Crystal, Symmetry, Case, Theory, Remark, Result
SnSTe, Imma, "point defect Vac(Te)⁰, 36-atom cell", DFT-PBEsol, -, density of states within about 0.4 eV of the Fermi level 0.263 states/eV per atom
FeCo4, -, "(0001)-oriented slab, about 8 Å thick ({111} on the underlying cubic axes), with Mn for the outermost Co", DFT-PBEsol, -, work function 3.81 eV
SrFeGa4, Pmma, "Ge substituting for Ga (4-fold site), 1 in 16", PET-OMat-S (machine-learned potential), doubtful: a label or description may not fit the structure that was computed, substitution energy 0.05 eV
ordered Hf0.5Zr4.5Ga3O, C2/m, middle pair, PET-MAD-S 1.6 (machine-learned potential), -, interaction energy of the pair (negative for attraction) 0.007 eV
ordered Mg0.5Cd0.25Hg0.25Se0.25Te0.75, Pm, -, PET-MAD-S 1.6 (machine-learned potential), -, energy of formation -0.79 eV/atom
ordered Hf0.5Zr0.25Ti0.25O2, C2/m, "point defect Vac(O)⁰ (next to 1 Hf, 1 Ti and 1 Zr), 36-atom cell, from the pure elements", DFT-PBEsol, -, defect formation energy 6.44 eV
ordered Cd0.5Zn0.5S, Cm, "(0 1 0) surface plane, 9.8 Å film", r2SCAN+D4, -, ionization energy 6.21 eV
TiS2 (titanium disulfide), C2/m, "2D form, 3 layers", r2SCAN+D3(BJ), -, ionization energy 6.05 eV
CdZn6S7, R3m, "Bi substituting for Zn (site 2 of 6), 1 in 18", SevenNet-l3i5 (machine-learned potential), -, substitution energy 2.02 eV
CaMgY2, P4/mmm, "(1 1 0) surface plane, 10.6 Å film", HSE12s, -, computed band gap 0.00 eV
Ir2Zn2B, P4/mbm, "(100) surface, 8.5 Å film", DFT-PBEsol, -, surface energy 2.63 J/m2
Na2MgAlF7 weberite, -, "point defect Vac(F)⁰ (next to 1 Al and 1 Mg), 44-atom cell", DFT-r2SCAN, -, net spin moment of the cell 1 μB; largest spin moment on one atom 0.063 μB